Calculated properties

[HSE06] Au4InSn2 intermetallic (Pbam), (010) face, 5.2 Å film (remark: doubtful): average DOS within approximately ±0.2 eV of the Fermi level = 0.325 states/eV per atom
[r²SCAN] Ti3MoRh2 intermetallic (P-3m1), (10-10) face, 7.5 Å film: average DOS within approximately ±0.2 eV of the Fermi level = 0.648 states/eV per atom
[OFR2] Ca3Mg4 intermetallic (I4/mmm) (remark: doubtful): average DOS within approximately ±0.2 eV of the Fermi level = 0.559 states/eV per atom
[HSE06] Pd8InSn2 intermetallic (Immm), (001) face, 18.2 Å film (remark: doubtful): average DOS within approximately ±0.2 eV of the Fermi level = 0.258 states/eV per atom